Computed values

(11-20) Ba<sub>2</sub>OS surface [R-3m], 4.1 Å thin film
functional: PET-OMat-S+D3(BJ) (machine-learned potential)
γ<sub>surf</sub>: 0.49 J/m2

KGaF4 [I-4m2], (100) surface, 14.9 Å film
functional: PET-MAD-S 1.6 (machine-learned potential)
γ<sub>surf</sub>: 0.09 J/m2

(100) LaSbTe surface [P4/nmm], 8.7 Å thin film
functional: PET-MAD-S 1.6 (machine-learned potential)
γ<sub>surf</sub>: 0.73 J/m2

(100) beta-GeTe surface, 6.0 Å thin film
functional: SevenNet-l3i5 (machine-learned potential)
remark: doubtful: the cells may differ in a second way, such as a distortion that only some of them made, so their differences needn't come from the stated change
γ<sub>surf</sub>: 0.12 J/m2

(110) chalcopyrite BeSiAs<sub>2</sub> surface [I-42d], 11.3 Å thin film
functional: WC
remark: doubtful: it includes the strain energy of another functional's geometry
γ<sub>surf</sub>: 0.99 J/m2

(100) PtCoGeSi surface [Pmn2<sub>1</sub>], 3.5 Å thin film
functional: DFT-r2SCAN
γ<sub>surf</sub>: 1.41 J/m2

(11-20) Sr<sub>2</sub>H<sub>3</sub>I surface [P-3m1], 4.2 Å thin film
functional: DFT-PBE
γ<sub>surf</sub>: 0.35 J/m2

(110) B2 ScMg surface, 12.6 Å thin film
functional: DFT-r2SCAN
γ<sub>surf</sub>: 1.17 J/m2